DFT-HSE06 run on monoclinic MgMnP4O12 (C2/c, monoclinic) finished: largest magnitude of the magnetisation integrated over one Mn-centred atomic sphere = 4.23 μ_B
DFT-HSE06 run on monoclinic Mn(SO4)(OH)·2H2O (P2_1/c, monoclinic) finished: largest magnitude of the magnetisation integrated over one Mn-centred atomic sphere = 3.37 μ_B
DFT-HSE06 run on tetragonal K2WOCl5 (I4mm, tetragonal) finished: largest magnitude of the magnetisation integrated over one W-centred atomic sphere = 0.31 μ_B
DFT-HSE06 run on monoclinic K2MoI4Cl2 (C2/m, monoclinic) finished: largest magnitude of the magnetisation integrated over one Mo-centred atomic sphere = 1.41 μ_B
DFT-HSE06 run on triclinic C5H18N2O21Se6V3 (P1, triclinic) finished: largest magnitude of the magnetisation integrated over one V-centred atomic sphere = 0.72 μ_B, largest magnitude of the magnetisation integrated over one O-centred atomic sphere = 0.11 μ_B
DFT-HSE06 run on cubic Tl2CrI6 (Fm-3m, cubic) finished: largest magnitude of the magnetisation integrated over one Cr-centred atomic sphere = 3.10 μ_B
DFT-HSE06 run on monoclinic Co(NH3)2Cl2 (C2/m, monoclinic) finished: largest magnitude of the magnetisation integrated over one Co-centred atomic sphere = 2.59 μ_B
DFT-HSE06 run on NaMo3O4(PO4)3 (P-1) finished: largest magnitude of the magnetisation integrated over one Mo-centred atomic sphere = 0.42 μ_B
DFT-HSE06 run on orthorhombic FeCmO3 (Pnma, orthorhombic) finished: largest absolute local magnetic moment on Cm (within atomic spheres) = 6.41 μ_B, largest magnitude of the magnetisation integrated over one Fe-centred atomic sphere = 3.99 μ_B
DFT-HSE06 run on Cs2ReO2F4 (C2/m) finished: largest magnitude of the magnetisation integrated over one Re-centred atomic sphere = 0.44 μ_B
DFT-HSE06 run on monoclinic Sr2Fe(PO4)3 (C2/c, monoclinic) finished: largest magnitude of the magnetisation integrated over one Fe-centred atomic sphere = 4.08 μ_B, largest magnitude of the magnetisation integrated over one O-centred atomic sphere = 0.41 μ_B
DFT-HSE06 run on cubic Ni2PdSe4 (Fd-3m, cubic) finished: largest magnitude of the magnetisation integrated over one Ni-centred atomic sphere = 0.87 μ_B, largest magnitude of the magnetisation integrated over one Pd-centred atomic sphere = 0.37 μ_B, largest magnitude of the magnetisation integrated over one Se-centred atomic sphere = 0.13 μ_B
DFT-HSE06 run on CaCo2O2(PO4)2 (Fddd) finished: largest magnitude of the magnetisation integrated over one Co-centred atomic sphere = 1.89 μ_B, largest magnitude of the magnetisation integrated over one O-centred atomic sphere = 0.60 μ_B
DFT-HSE06 run on ZrVO4 (P21/c) finished: largest magnitude of the magnetisation integrated over one V-centred atomic sphere = 0.82 μ_B
DFT-HSE06 run on monoclinic Fe2AuBr8 (C2/m, monoclinic) finished: largest magnitude of the magnetisation integrated over one Fe-centred atomic sphere = 3.87 μ_B, largest magnitude of the magnetisation integrated over one Au-centred atomic sphere = 0.34 μ_B, largest magnitude of the magnetisation integrated over one Br-centred atomic sphere = 0.17 μ_B
DFT-HSE06 run on Cs2Cd3ScF12 (R-3m) finished: largest magnitude of the magnetisation integrated over one F-centred atomic sphere = 0.13 μ_B